Q: What does DFT-r2SCAN give for Rh6Zn5As (Immm)?
A: The As 4p electron count per atom (filled states) is 3.4 and the occupied As 4p band centre relative to E_F is -5.46 eV.

Task: estimate the DFT-r2SCAN result for Co2PdGe2 (P4/mbm).
Answer: Co 3d electron count per atom (filled states) 8.0, occupied Co 3d band centre relative to E_F -1.72 eV, Pd 4d electron count per atom (filled states) 9.3, occupied Pd 4d band centre relative to E_F -3.15 eV, Ge 4s electron count per atom (filled states) 1.4 and occupied Ge 4s band centre relative to E_F -9.76 eV

Q: What does DFT-r2SCAN give for Hf2PdAl (P4/nmm)?
A: The ΔE_f is -0.53 eV/atom.

Q: What does DFT-r2SCAN give for NiMn5S8 (F-43m)?
A: The imaginary dielectric function ε_2 (interband only) at 0.5 eV is 33, the imaginary dielectric function ε_2 (interband only) at 0.75 eV is 21, the imaginary dielectric function ε_2 (interband only) at 1 eV is 15, the imaginary dielectric function ε_2 (interband only) at 1.25 eV is 13, the imaginary dielectric function ε_2 (interband only) at 1.5 eV is 7.3 and the imaginary dielectric function ε_2 (interband only) at 2 eV is 7.0.

Task: estimate the DFT-r2SCAN result for CePd5Al2 (I4/mmm).
Answer: electronic DOS at the Fermi energy 0.53 per eV per atom

Task: estimate the DFT-r2SCAN result for EuMgF4 (Cmcm).
Answer: magnetisation μ_0M 1.01 T

Task: estimate the DFT-r2SCAN result for NiInS2 (Cc).
Answer: electronic DOS at the Fermi energy 0.20 per eV per atom

Q: What does DFT-r2SCAN give for NbNi9Si2 (P4/mmm)?
A: The shear modulus is 108 GPa, the E-modulus is 281 GPa, the Poisson ratio is 0.30, the mass density is 8.55 g/cm3, the inverse volume compressibility is 235 GPa and the universal anisotropy index (5G_V/G_R + K_V/K_R − 6) is 0.38.

Q: What does DFT-r2SCAN give for ErZn12 (I4/mmm)?
A: The orbital-resolved DOS at E_F for Er 5d (eV⁻¹ per Er atom) is 0.51 and the orbital-resolved DOS at E_F for Zn 3d (eV⁻¹ per Zn atom) is 0.005.

Task: estimate the DFT-r2SCAN result for Rh2HfIn (P4/mmm).
Answer: In-site V_zz -4.44 ×10²¹ V/m², asymmetry parameter η of the In EFG tensor 0.00, absolute value of the nuclear quadrupole coupling constant of indium 82.9 MHz and highest NQR transition frequency for In 13.8 MHz

Q: What does DFT-r2SCAN give for Mo3Zn2N (P4132)?
A: The bulk elastic modulus is 242 GPa.

Q: What does r²SCAN+rVV10 give for SrCa2PuSe4 (P2/m)?
A: The nearest-neighbour Ca–Se distance is 2.94 Å, the nearest-neighbour Pu–Se distance is 3.01 Å and the nearest-neighbour Sr–Se distance is 3.06 Å.